Computed values

According to r2SCAN+rVV10 shifted to the HSE06 gap, Cs4RbNaBi2 in P-6m2 has a refractive index at long wavelengths of 2.81, an electronic permittivity of 7.87, a refractive index at 589 nm of 2.91, a birefringence at long wavelengths of 0.049, a birefringence at 589 nm of 0.730 and an onset of direct absorption at 1 per μm of 0.81 eV.
According to r2SCAN shifted to the HSE06 gap, Dy2 O7 Ru2 in Fd-3m, no. 227 (remark: 4f levels left out) has a refractive index at long wavelengths of 2.57, an electronic permittivity of 6.63, a refractive index at 589 nm of 2.90, an onset of direct absorption at 1 per μm of 1.86 eV, a calculated onset above band gap of 0.29 eV and an onset of direct absorption at 10 per μm of 2.04 eV.
At the r2SCAN shifted to the HSE06 gap + SOC level, Bi1 I5 O15 Rb2 in Aem2, no. 39 shows a refractive index at long wavelengths of 1.99, an electronic permittivity of 3.96, a refractive index at 589 nm of 2.05, a birefringence at long wavelengths of 0.049, a birefringence at 589 nm of 0.056 and a Abbe number of 21.
At the r2SCAN shifted to the HSE06 gap level, F1 La3 Mo4 O16 in P-1, no. 2 shows a refractive index at long wavelengths of 2.00, an electronic permittivity of 3.98, a refractive index at 589 nm of 2.04, a birefringence at long wavelengths of 0.072, a birefringence at 589 nm of 0.078 and a Abbe number of 30.
According to r2SCAN shifted to the HSE06 gap, SrAg2SiSe2S2 in C2 has a refractive index at long wavelengths of 2.47, an electronic permittivity of 6.08, a refractive index at 589 nm of 2.64, a birefringence at long wavelengths of 0.164, a birefringence at 589 nm of 0.210 and an onset of direct absorption at 1 per μm of 2.74 eV.
At the r2SCAN+U shifted to the HSE06 gap level, SrFe(AsO4)2 in C2/m shows a refractive index at long wavelengths of 2.14, an electronic permittivity of 4.58, a refractive index at 589 nm of 2.56, a birefringence at long wavelengths of 0.212, a birefringence at 589 nm of 0.490 and an onset of direct absorption at 1 per μm of 1.69 eV.
According to r2SCAN+rVV10 shifted to the HSE06 gap, Cd2 Rb2 Se1 Te2 in C2/m, no. 12 has a refractive index at long wavelengths of 2.35, an electronic permittivity of 5.51, a refractive index at 589 nm of 2.62, a birefringence at long wavelengths of 0.097, a birefringence at 589 nm of 0.208 and an onset of direct absorption at 1 per μm of 2.36 eV.
At the r2SCAN+rVV10 shifted to the HSE06 gap level, C6H8CaO7 in C2/m, no. 12 shows a refractive index at long wavelengths of 1.80, an electronic permittivity of 3.22, a refractive index at 589 nm of 1.90, a birefringence at long wavelengths of 0.532, a birefringence at 589 nm of 0.688 and an onset of direct absorption at 1 per μm of 3.18 eV.
According to r2SCAN+rVV10 shifted to the HSE06 gap, S2 Se1 in C2, no. 5 has a refractive index at long wavelengths of 2.45, an electronic permittivity of 5.99, a refractive index at 589 nm of 2.75, a birefringence at long wavelengths of 0.807, a birefringence at 589 nm of 1.109 and an onset of direct absorption at 1 per μm of 2.31 eV.
At the r2SCAN+U shifted to the HSE06 gap level, Mn2 O8 P2 Sr1 in R-3, no. 148 shows a refractive index at long wavelengths of 1.74, an electronic permittivity of 3.02, a refractive index at 589 nm of 1.76, a birefringence at long wavelengths of 0.007, a birefringence at 589 nm of 0.007 and a Abbe number of 61.
According to r2SCAN+rVV10 shifted to the HSE06 gap, Cl6 Ga1 Rb5 in C2/m, no. 12 has a refractive index at long wavelengths of 1.64, an electronic permittivity of 2.70, a refractive index at 589 nm of 1.67, a birefringence at long wavelengths of 0.001, a birefringence at 589 nm of 0.001 and a Abbe number of 31.
According to r2SCAN shifted to the HSE06 gap, As2 Bi1 Cs3 O8 in P-3m1, no. 164 has a refractive index at long wavelengths of 1.80, an electronic permittivity of 3.24, a refractive index at 589 nm of 1.83, a birefringence at long wavelengths of 0.006, a birefringence at 589 nm of 0.006 and a Abbe number of 34.
According to r2SCAN shifted to the HSE06 gap, Bi1 O7 Y3 in Cmcm, no. 63 has a refractive index at long wavelengths of 2.04, an electronic permittivity of 4.17, a refractive index at 589 nm of 2.11, a birefringence at long wavelengths of 0.067, a birefringence at 589 nm of 0.075 and a Abbe number of 19.
According to r2SCAN shifted to the HSE06 gap, K2 Na3 O10 P3 in C2/c, no. 15 has a refractive index at long wavelengths of 1.52, an electronic permittivity of 2.30, a refractive index at 589 nm of 1.53, a birefringence at long wavelengths of 0.019, a birefringence at 589 nm of 0.020 and a Abbe number of 80.
At the r2SCAN+U shifted to the HSE06 gap level, F6 Li2 W1 in P4_2/mnm, no. 136 shows a refractive index at long wavelengths of 1.57, an electronic permittivity of 2.45, a refractive index at 589 nm of 1.59, a birefringence at long wavelengths of 0.021, a birefringence at 589 nm of 0.028 and an onset of direct absorption at 1 per μm of 5.90 eV.
At the r2SCAN+rVV10 shifted to the HSE06 gap level, P4O6S4 in I-4c2 shows a refractive index at long wavelengths of 1.81, an electronic permittivity of 3.26, a refractive index at 589 nm of 1.84, a birefringence at long wavelengths of 0.004, a birefringence at 589 nm of 0.005 and a Abbe number of 31.